According to LAK on r2SCAN geometries, an H atom (neighbours Zn at 1.76 Å (which has 3 O), Zn at 1.78 Å (3 O), Zn at 1.88 Å (3 O); nearest O at 2.70 and 2.79 Å) at an O vacancy holding one H (charge -1; as H on metal; the missing O was bonded to 4 Zn; nearest metals Zn at 1.9 Å, Zn at 1.9 Å, Zn at 2.0 Å, Zn at 2.5 Å and In at 3.0 Å) in a-InZnO (In:Zn = 1:5) (remark: such values missed their lab check, which had only other elements; a learned potential made the glass; it may ionize in a larger cell; metals trap two of the electrons, and in HSE06 such forms are almost never as stable as charge +1) has a quadrupole coupling C_Q of ²H of 0.039 MHz and a field-gradient asymmetry η of 0.79.
According to ωB97M-V/SMD//B3LYP-D4 with no outer waters, aqueous [Zr(C8H4O4)(OH)2(H2O)3] (capped octahedral, singlet, ligand bound by 2 carboxyl O; ligand, in any protonation state: phthalate) has a lowest Wiberg bond order from Zr to the ligand's carboxyl O of 0.42, a highest Wiberg bond order from Zr to the ligand's carboxyl O of 0.49, a lowest Wiberg bond order from Zr to hydroxide of 0.85, a highest Wiberg bond order from Zr to hydroxide of 0.86, a lowest Wiberg bond order from Zr to water of 0.31 and a highest Wiberg bond order from Zr to water of 0.32.
At the HSE06 + transition-state theory with a kT/h prefactor level, the nitrogen dangling bond with two Si back-bond neighbors near the interface between nitrided SiO2 and Si(110) (0.3 Å into the amorphous SiO2 from interface 2, total charge 0, reaction: N-H + H′2 → N-H′ + HH′) (remark: one path at one site in one model; this method missed its lab check) shows a log10 of the zero-point-corrected forward rate per second (at 125 °C) of -26.8, a log10 of the zero-point-corrected forward rate per second (at 400 °C) of -10.3, a log10 of the zero-point-corrected reverse rate per second (at 125 °C) of -26.8 and a log10 of the zero-point-corrected reverse rate per second (at 400 °C) of -10.4.
At the DD-r2SCAN level, Ge on Ti's site in anatase TiO2 in I41/amd (net spin 1 μB at charge +1 and 0 μB at charge 0) shows a mass-weighted displacement ΔQ between the charge states (+1/0) of 2.40 amu^½ Å and a largest displacement of an atom between the charge states (+1/0) of 0.20 Å.
According to DFT-r2SCAN, a Zn atom (bonded to 4 O at 1.94 to 2.08 Å) in non-crystalline In–Ga–Zn oxide with [In]:[Ga]:[Zn] = 3:2:1 (undefected host, quenched structure no. 5) (remark: such values missed their lab check; a learned potential made the glass) has a quadrupole coupling C_Q of ⁶⁷Zn of 21.6 MHz and a field-gradient asymmetry η of 0.41.
According to TASK on r2SCAN geometries, diamond (Fd-3m structure) in which germanium substitutes for 3.12% of the carbon atoms (5.5×10²¹ impurities per cubic centimeter) (periodic neutral impurities, r2SCAN lattice of the undoped host, spin-orbit coupling neglected) (remark: not checked against measurements) has a number of free carriers per dopant in the host's bands of 0.00.
At the HSE06-D3(BJ)//r2SCAN+rVV10 level, the ligand transfer Cl* + HI → I* + HCl, which hands I to a top Hf atom (originally bonded to 4 O and 3 Cl) on chlorinated m-HfO2(-111) with 9.2 Cl/nm² (surface area of 1.31 nm² per cell) (remark: r2SCAN+rVV10 missed its lab check on barriers; a lower path may exist; includes the strain of a crowded layer; the saddle may be that of another motion) shows an activation barrier (from the adsorbed state) of 1.49 eV and a transition-state energy (relative to the separated reactants) of 1.11 eV.
According to ωB97M-V//ωB97X-D3(BJ), gaseous Ge(OH)(iPr-amd) (name: (N,N'-diisopropylacetamidinato)(hydroxo)germanium) (remark: not checked against measurements; the ion is at best metastable; a dipole-bound anion wouldn't show in this basis) has an adiabatic electron affinity (the anion is rearranged) of -0.04 eV.
At the DFT-HSE06 level, a substitutional Al impurity at the B site paired with a substitutional C impurity at the B site in h-BN (at the measured lattice, charge 0, spin 1/2, about C1 symmetry, nucleus: N with 1 C at 1.40 Å and 2 B at 1.43 to 1.46 Å, 1.4 Å from the atom with the most spin) shows a net p spin on the atom (in its PAW sphere) of 0.001 electrons.
At the r2SCAN+rVV10 level, Si(110), with one H on each top Si atom, after replacing 9.6 H per nm² by I (1.25 nm² cell) (remark: a rebuilt layer, which a real surface needn't reach; this method missed its lab check on level shifts) shows a highest occupied level of the slab's upper half (relative to vacuum) of -5.10 eV and a lowest unoccupied level of the slab's upper half (relative to vacuum) of -4.32 eV.
According to rev-vdW-DF2, subsurface interstitial O under the Rh(100) surface (the most weakly bound atom of an adsorbed layer of 5.2 O atoms/nm² (3 per cell), with the others left on the surface, most stable site 2.15 to 4.3 Å deep) (remark: this method missed its lab check on pure metals; metastable, as a structure with another adatom moved lies lower) has an energy relative to O on the surface of 3.25 eV.
According to LAK on r2SCAN geometries, an In atom (neighbours O at 2.18, 2.23, 2.24, 2.25 and 2.30 Å; H at 1.77 Å; nearest metal Zn at 2.96 Å; 1.77 Å from the defect) at interstitial H (charge -1; as H on metal; nearest metals In at 1.8 Å, In at 1.9 Å, In at 2.8 Å, Ga at 3.1 Å and In at 3.5 Å) in non-crystalline In–Ga–Zn oxide with [In]:[Ga]:[Zn] = 5:1:6 (remark: such values missed their lab check, which had only other elements; a learned potential made the glass; usually not the lowest form at this charge; includes a lasting rearrangement of the glass) has a quadrupole coupling C_Q of ¹¹⁵In of -231 MHz and a field-gradient asymmetry η of 0.43.
At the r2SCAN on HSE06 geometries level, a substitutional F impurity at the O site paired with a substitutional Y impurity at the Hf site in zircon-type HfSiO4 (charge -1, spin 1/2, about Cs symmetry, nucleus: O with 1 Si at 1.63 Å and 2 Hf at 2.10 to 2.16 Å, 1.63 Å from the atom with the most spin) (remark: this charge is never the stable one; in a test radical the isotropic part was over 25% off the all-electron value) shows an isotropic ¹⁷O hyperfine coupling a of -97.1 MHz and an axial ¹⁷O hyperfine coupling b (A∥ = a + 2b) of -9.92 MHz.
According to RPBE//rev-vdW-DF2, CNH2(a) → NH2(a) + C(a), RuAl(110), Al/Ru termination has an activation barrier from the adsorbed reactant of 1.36 eV.
At the r2SCAN+rVV10//rev-vdW-DF2 level, the reaction NH3* → NH2* + H* on Mo(321) precovered with 2.4 (Cp) per nm² (1.67 nm² cell) (remark: the same calculation in rev-vdW-DF2 missed its lab check on clean surfaces' barriers; the layer has a lower arrangement that the search missed; the clean surface's cell may differ in width) shows an energy of the transition state less that on the clean surface, both relative to the gas of 0.60 eV.
At the r2SCAN ΔSCF on r2SCAN+rVV10 geometries level, an N atom (in C6H18N3Ti; bonded to 2 C and Ti, and to Cu of the surface) of the adsorbed product of the step Ti(NMe2)4 → Ti(NMe2)3* + NMe2* on bare Cu(100) (coverage 0.99 per nm²) (remark: its lab check passed, but had no case like this; the product may have lower forms) shows a core-level N 1s binding energy (from the Fermi level, calibrated to one measured line) of 398.51 eV.
At the PBEsol on HSE06 geometries level, a substitutional C impurity at the Al site paired with a substitutional Cl impurity at the O site in alpha-Al2O3 in R-3c, no. 167 (charge +1, spin 1/2, about C1 symmetry, nucleus: Al with 6 O at 1.81 to 2.04 Å, 3.03 Å from the atom with the most spin) shows a quadrupole coupling eQVzz/h of ²⁷Al of 3.58 MHz and a net spin on the atom (in its Voronoi cell) of 0.009 electrons.
At the DFT-HSE06 level, S on N's site with added H near the interface of SiO2 on the polar faces of GaN (3.9 Å into the GaN from interface 1, the Ga face, (0001), of GaN against SiO2) (remark: one site in one model; a metastable level; this method missed its lab check) shows a transition level above valence band of GaN (+1/0) of 1.99 eV.
According to DFT-r2SCAN, a substitutional Ge impurity at the Zn site in Se1 Zn1 (total magnetic moment 0 μB for q = +2 and 1 μB for q = +1) (remark: such values missed their lab check) has a relaxation energy (charge +2, from the geometry of charge +1) of 0.49 eV, a Huang Rhys factor (charge +2, from the geometry of charge +1) of 23, an effective phonon energy (charge +2, along the +2/+1 configuration coordinate) of 21 meV, a relaxation energy (charge +1, from the geometry of charge +2) of 0.54 eV, a Huang Rhys factor (charge +1, from the geometry of charge +2) of 27 and an effective phonon energy (charge +1, along the +2/+1 configuration coordinate) of 20 meV.
At the DLPNO-CCSD(T)/CBS//B3LYP-D4 plus ωB97M-V/SMD solvation level, the aqueous cleavage of the Si-B bond of SiH2(OH)-BH3⁻ (a cluster model of boron-doped silicon) by HF with H3O⁺ (extra explicit H2O: 3, etchant: 1 mol/L, preassociated, pathway: direct, no adduct) (remark: this method missed its lab check) shows a Gibbs energy barrier at 25 °C (largest rise from the reactants or any minimum reached first) of 65.1 kJ/mol and a log10 of the Eyring rate per bond in s⁻¹ (25 °C, 1 mol/L of preassociated etchant) of 1.4.
According to r2SCAN-D4/SMD//B3LYP-D4 with 12 explicit outer waters, the aqueous equilibrium [Ru(C2O4)2(H2O)2]⁻ + C2O4²⁻ ⇌ [Ru(C2O4)3]³⁻ + 2 H2O (ligand, in any protonation state: oxalate) (remark: the same calculation in ωB97M-V/SMD missed its lab check; the method's mean absolute error on like measurements is 2.9 log units) has a log10 of the binding constant at 25 °C of 0.7.
At the HSE06 on r2SCAN geometries level, an In atom (bonded to 6 O at 2.06 to 2.46 Å) in a-InZnO (In:Zn = 5:1) (undefected host, quenched structure no. 3) (remark: such values missed their lab check, which had only other elements; a learned potential made the glass) shows a quadrupole coupling C_Q of ¹¹⁵In of 308 MHz.
According to DD-r2SCAN, a substitutional Ca impurity at the Ga site paired with a substitutional Cd impurity at the Ga site in Ga1 N1 (lowest-energy configuration for each charge state) (remark: the spin is unsure; not checked against measurements) has a lowest principal value of the elastic dipole (positive if it expands the crystal) (charge 0) of 19.7 eV, a middle principal value of the elastic dipole (positive if it expands the crystal) (charge 0) of 28.5 eV and a highest principal value of the elastic dipole (positive if it expands the crystal) (charge 0) of 29.1 eV.
According to DFT-r2SCAN, an O atom (bonded to 4 In; 2.71 Å from the defect) at interstitial H (charge -1; as H on metal; nearest metals In at 1.9 Å, In at 2.0 Å, In at 2.8 Å, In at 3.3 Å and In at 3.6 Å) in In2O3 (amorphous) (remark: such values missed their lab check; a learned potential made the glass; usually not the lowest form at this charge; the sign means little, as η is near 1) has a quadrupole coupling C_Q of ¹⁷O of 2.75 MHz and a field-gradient asymmetry η of 0.99.
According to ωB97M-V/SMD//B3LYP-D4 with no outer waters, [Fe(C5H11NO2S)(OH)(H2O)4]²⁺ in aqueous solution (octahedral, sextet, ligand bound by 1 carboxyl O, protonated at amine N; ligand, in any protonation state: L-methioninate) has a Wiberg bond order from Fe to the ligand's carboxyl O of 0.22, a Wiberg bond order from Fe to hydroxide of 0.68, a lowest Wiberg bond order from Fe to water of 0.20 and a highest Wiberg bond order from Fe to water of 0.24.
At the r2SCAN with HSE06 band edges level, Mn on Ga's site in GaAl3P4 in P-43m (an ordered alloy, in the growth that favours it most, with chemical potentials relative to the elements of -0.71 eV for Mn and -0.54 eV for Ga) (remark: not checked against measurements) shows a formation energy with Fermi level at valence band top (charge +2) of 1.03 eV, a formation energy with Fermi level at valence band top (charge +1) of 0.86 eV, a formation energy with Fermi level at valence band top (charge 0) of 1.26 eV, a formation energy with Fermi level at valence band top (charge -1) of 2.02 eV and a formation energy with Fermi level in mid gap of 0.86 eV.
At the DFT-r2SCAN level, B diffusion along the coherent interface of Rh(111) with Ru(0001) (1:1 coincidence cell, rotation angle 0°, Ru strained by -0.6% and -0.6%) (remark: this method missed its lab check; an idealized interface) shows an activation energy including any defect formation (along [-101]) of 2.08 eV, an activation energy including any defect formation (along [1-21]) of 2.08 eV, an activation energy in the easiest direction minus the bulk's of -0.09 eV and an activation energy in the easiest direction minus the bulk's, plus the segregation energy of -0.16 eV.
At the LAK on r2SCAN geometries level, a Zn atom (bonded to 4 O; 3.82 Å from the defect) at an O vacancy (charge +2; the missing O was bonded to 3 In and 1 Zn; nearest metals Zn at 2.1 Å, In at 2.2 Å, In at 2.4 Å, In at 2.6 Å and In at 3.5 Å) in non-crystalline In–Ga–Zn oxide with [In]:[Ga]:[Zn] = 2:1:3 (remark: such values missed their lab check; a learned potential made the glass; includes a lasting rearrangement of the glass) shows a quadrupole coupling C_Q of ⁶⁷Zn of -21.3 MHz.
At the harmonic transition-state theory on r2SCAN+rVV10//rev-vdW-DF2 level, the reaction Al(Me-amd)I2* → Al(Me-amd)I* + I* on Al/Cu-terminated η2-CuAl(001) (axes b < c < a) (Me-amd: N,N'-dimethylacetamidinate) (remark: the same calculation in rev-vdW-DF2 missed its lab check on barriers) shows a log10 of the forward rate constant in s⁻¹ (200 °C) of 10.8, a log10 of the forward rate constant in s⁻¹ (300 °C) of 11.0, a log10 of the forward rate constant in s⁻¹ (400 °C) of 11.2, a log10 of the backward rate constant in s⁻¹ (300 °C, per site at unit coverages) of 8.7 and a log10 of the reaction probability per collision from the gas (300 °C) of 0.0.
According to HSE06 on r2SCAN geometries, a Zn atom (bonded to 4 O; 2.86 Å from the defect) at interstitial H (charge +1; as a hydroxyl; nearest metals Zn at 2.3 Å, Zn at 2.4 Å, In at 2.7 Å, Zn at 2.9 Å and Zn at 3.2 Å) in amorphous In-Zn oxide (In:Zn = 1:3) (remark: such values missed their lab check; a learned potential made the glass; includes a lasting rearrangement of the glass) has a quadrupole coupling C_Q of ⁶⁷Zn of 11.5 MHz.
At the DFT-r2SCAN level, a substitutional Cl impurity at the C site paired with a substitutional Ga impurity at the Si site in 4H-SiC (4H polytype, charge +2, on the C site with 4 Si at 1.89 Å and the Si site with 4 C at 1.89 to 1.90 Å, atom: Cl with 3 Si at 2.25 to 2.32 Å and 1 Ga at 2.37 Å, part of the defect) shows a Bader charge of Cl (ground state) of -0.89 e.
According to DLPNO-CCSD(T)/CBS//B3LYP-D4 plus ωB97M-V/SMD solvation, the attack of HF(aq) that breaks the Si–N bond of SiF3-NHSiH3 (a cluster representing silicon nitride) (no extra explicit waters, [etchant] = 1 mol/L, by an associative mechanism) (remark: this method missed its lab check; no saddle was found, so a constrained structure stands in for it) has a Gibbs energy of the second transition state relative to the separated reactants (Si-N breaks, 25 °C) of -15.2 kJ/mol.